Calculated properties

According to r²SCAN+rVV10 with HSE06 band edges, Pd7Se4(110) deposited on rhombohedral MoS2(0001) (remark: this method failed a lab check: a barrier's change between two metals on one substrate) has an electron barrier height of 0.65 eV and a hole barrier height of 0.77 eV.

According to r²SCAN with HSE06 band edges, TiN on top of CdSe(0001) (remark: this method failed a lab check: a barrier's change between two contacts on one III–V crystal; this method failed a lab check: a barrier's change between two nitrides or other such compounds on Si or Ge) has an electron barrier height of -0.25 eV and a hole barrier height of 1.66 eV.

According to r2SCAN meta-GGA, Si→B substitution at the Pt2Si(001)/Si(001) junction interface (1.69×10¹⁴/cm²) (remark: the Fermi level reaches a band edge; an idealized interface; this method failed its lab check) has an n-type Schottky barrier height of 0.76 eV and a Schottky barrier height for holes of 0.02 eV.

At the r²SCAN+rVV10 with HSE06 band edges level, Ti2AlC(0001) deposited on Ag2ZnSnS4(103) (remark: this method failed a lab check: a barrier's change between two metals on one substrate) shows an electron barrier height of 0.92 eV and a hole barrier height of 0.41 eV.

According to r²SCAN with HSE06 band edges, TaC on Si(111) (remark: this method failed its lab check) has an electron barrier height of 0.44 eV and a hole barrier height of 0.68 eV.

At the r²SCAN with HSE06 band edges level, HfPd3 on top of ZnS(110) (remark: this method failed its lab check) shows an electron barrier height of 1.53 eV and a hole barrier height of 1.83 eV.

As measured, Ti on CdS has a Schottky barrier for electrons of 0.84 eV (300 K, n-type; average where reported values spread). According to r²SCAN with HSE06 band edges, Ti on CdS(000-1) (remark: this method failed a lab check: a barrier's change between two contacts on one III–V crystal; this method failed a lab check: a barrier's change between two nitrides or other such compounds on Si or Ge) has an electron barrier height of 0.16 eV and a hole barrier height of 2.00 eV.

At the r²SCAN+rVV10 with HSE06 band edges level, InTe(110) deposited on rhombohedral GeTe(11-20) (remark: this method failed a lab check: a barrier's change between two metals on one substrate) shows an electron barrier height of 0.48 eV.

At the r²SCAN+rVV10 with HSE06 band edges level, the interface between Hf(0001) and CaMoO4(112) (remark: the interface didn't stay intact) shows an electron barrier height of 0.49 eV.

At the r²SCAN+rVV10 with HSE06 band edges level, 1L-WSSe (S side down) in contact with Mo(110) (remark: this method failed a lab check: a barrier's change between two contacts, against spectra) shows an electron barrier height of 0.592 eV and a hole barrier height of 1.338 eV.

According to r²SCAN+rVV10 with HSE06 band edges, the interface between CuAu(101) and baddeleyite-structured ZrO2(111) has an electron barrier height of 1.54 eV.

According to r²SCAN+rVV10 with HSE06 band edges, Pm-3m CoGa(111) on P63mc CdS(10-10) (remark: this method failed a lab check: a barrier's change between two metals on one substrate) has an electron barrier height of 0.45 eV and a hole barrier height of 1.74 eV.